First-principles data

According to HSE03, the (1 0 0) facet of Cd₅SeTe₄ in I-4m2 (4.5 Å film) has an ionization potential (IP) of 5.77 eV.
According to HSE06, Sr₅Se₄Te in I4/m has a volume of 32.2 Å3/atom.
At the LDA level, Nb₅VMo₆Si₄ (niobium vanadium molybdenum silicide) in C2 shows an electronic DOS in a window of about ±0.4 eV centered on the Fermi energy of 0.478 states/eV per atom.
At the r²SCAN level, HfTi3Cu2 in P4mm shows a heat of formation of -0.12 eV atom⁻¹.
At the r2SCAN+SOC level, the point defect Ti_Zr in ZrMnFeP₂ (zirconium manganese iron phosphide) in I-4m2 (1 in 5) shows an energy of substitution of 0.99 eV.
At the BLYP level, thortveitite-type In₂Si₂O₇ shows a calculated maximum gap around the Fermi energy of 2.958 eV and a calculated energy gap between occupied and unoccupied states of 2.958 eV.
At the r²SCAN level, Ti₃GeN in Cmcm shows an electronic DOS in a window of about ±0.4 eV centered on the Fermi energy of 0.517 states/eV per atom.
At the GGA-PBEsol level, Sr₂ScBiO₆ (strontium scandium bismuth oxide) in R-3 shows a length of lattice vector a of 5.829 Å, a c-axis lattice parameter of 14.05 Å, a D_calc of 6.329 g/cm3, an average nearest-neighbor distance of 2.169 Å and a mean Sr–neighbor distance (3 nearest neighbors) of 2.503 Å.